Q: What does LAK on r2SCAN geometries give for an O atom (bonded to 1 Ga and 2 Zn; 3.73 Å from the defect) at interstitial H (charge +1; as a hydroxyl; nearest metals Ga at 2.4 Å, Zn at 2.4 Å, In at 3.1 Å, Ga at 3.3 Å and Ga at 3.3 Å) in underdense amorphous InGaZnO<sub>4</sub> of density 5.24 g/cm³ (remark: such values missed their lab check; a learned potential made the glass)?
A: The nuclear quadrupole coupling constant C_Q of ¹⁷O is 3.60 MHz.